DFT results

When carbon replacing germanium (C_Ge) (site 2 of 7) in Sn3Si4Ge7 in R3m, rhombohedral (14.3% C) is calculated with SCAN, the calculated highest occupied to lowest unoccupied eigenvalue gap is 0.000 eV. We ran WC on Hg substituting for Al (site 2 of 4) in ScInAl2As4 in P3m1 (25% Hg) and found that its calculated highest occupied to lowest unoccupied eigenvalue gap is 0.000 eV. When the neutral silicon vacancy (V_Si) (site 3 of 8) in GeSi2 in P3m1, trigonal (48-atom cell) is calculated with PBEsol, the calculated highest occupied to lowest unoccupied eigenvalue gap is 0.000 eV. We ran PBEsol on MnFe2Al in I4/mmm, tetragonal and found that its calculated highest occupied to lowest unoccupied eigenvalue gap is 0.029 eV. When InGa2As2Sb in Cm, monoclinic (under -1% of biaxial strain in the (001) plane (on the ordered crystal's own axes)) is calculated with HSEsol (remark: doubtful: the step to a band edge, which was taken from another method's bands, may not hold here), the calculated highest occupied to lowest unoccupied eigenvalue gap is 0.154 eV. When nitrogen replacing phosphorus (N_P) in In3Ga3P2As4 in P2, monoclinic (1 in 4) is calculated with PBE+D3, the calculated highest occupied to lowest unoccupied eigenvalue gap is 0.030 eV. We ran PBE on Hf2ZrSe6 in P-3m1 and found that its calculated highest occupied to lowest unoccupied eigenvalue gap is 0.184 eV. When a neutral titanium antisite on the tin site (Ti_Sn) in TiSnS3Se in P3m1, trigonal (24-atom cell) is calculated with PBE+D3(BJ), the calculated highest occupied to lowest unoccupied eigenvalue gap is 0.000 eV. When In2Al2P3Bi in Pm is calculated with PBEsol+D3(BJ), the calculated highest occupied to lowest unoccupied eigenvalue gap is 0.178 eV. We ran LDA on a neutral native indium interstitial (In_i) in ordered In0.5Ga1.5S3 in R3, rhombohedral (30-atom cell) and found that its calculated highest occupied to lowest unoccupied eigenvalue gap is 0.000 eV. We ran HSE06@PBE on the neutral oxygen vacancy (V_O) in cubic antiperovskite Na3OCl (35-atom cell) and found that its calculated highest occupied to lowest unoccupied eigenvalue gap is 1.855 eV. We ran LDA on a neutral arsenic antisite on the gallium site (As_Ga) (site 3 of 5) in ordered GaP0.4As0.6 in Cm, monoclinic (30-atom cell) and found that its calculated highest occupied to lowest unoccupied eigenvalue gap is 0.000 eV. We ran LDA+SOC on gallium replacing magnesium (Ga_Mg) in wurtzite magnesium telluride (25% Ga) and found that its calculated highest occupied to lowest unoccupied eigenvalue gap is 0.000 eV. We ran HSE06 on phosphorus replacing silicon (P_Si) (site 3 of 3) in ordered Ge0.25Si0.75 in P-6m2, hexagonal (16.7% P) and found that its calculated highest occupied to lowest unoccupied eigenvalue gap is 0.000 eV. We ran r²SCAN on a neutral Sn vacancy in Cd2SnO4 in Fd-3m (28-atom cell) and found that its calculated highest occupied to lowest unoccupied eigenvalue gap is 0.043 eV. We ran PBE on the neutral molybdenum vacancy (V_Mo) (next to 6 S) in ordered MoS1.5Se0.5 in P-3m1, trigonal (36-atom cell) (remark: doubtful: the moment doesn't fit the electron count, so bands are partly filled on this k-mesh) and found that its calculated highest occupied to lowest unoccupied eigenvalue gap is 0.000 eV. When InAlPSb in P3m1, trigonal is calculated with PBE, the calculated highest occupied to lowest unoccupied eigenvalue gap is 0.152 eV. When the neutral calcium vacancy (V_Ca) in CaMgTe2 in P3m1, trigonal (under +1.2% of biaxial strain in the (0001) plane, 36-atom cell) is calculated with HSE06@PBE, the calculated highest occupied to lowest unoccupied eigenvalue gap is 1.353 eV. We ran PBE+D3 on In3GaSbP3 in R3m, rhombohedral and found that its calculated highest occupied to lowest unoccupied eigenvalue gap is 0.076 eV. We ran HSE06 on the neutral silicon vacancy (V_Si) (site 3 of 3) in orthorhombic barium disilicide (24-atom cell) and found that its calculated highest occupied to lowest unoccupied eigenvalue gap is 0.714 eV, its net magnetic moment of the simulation cell (spin only) is 2 Bohr magnetons and its largest atomic spin magnetic moment is 0.112 Bohr magnetons. When arsenic replacing selenium (As_Se) in CdHg2SeTe2 in P3m1, trigonal (1 in 4) is calculated with PBE, the calculated highest occupied to lowest unoccupied eigenvalue gap is 0.000 eV. We ran PBE on the neutral tin vacancy (V_Sn) (6-fold site) in spinel tin nitride (28-atom cell) and found that its calculated highest occupied to lowest unoccupied eigenvalue gap is 0.000 eV. We ran PBE0@PBE on O substituting for F in H4AsF in P63mc (1 in 6) and found that its calculated highest occupied to lowest unoccupied eigenvalue gap is 3.566 eV, its net magnetic moment of the simulation cell (spin only) is 1 Bohr magnetons and its largest atomic spin magnetic moment is 0.342 Bohr magnetons. When Si substituting for Ga (site 5 of 6) in InGa3TeSe3 in P1 (1 in 12) is calculated with LDA, the calculated highest occupied to lowest unoccupied eigenvalue gap is 0.000 eV.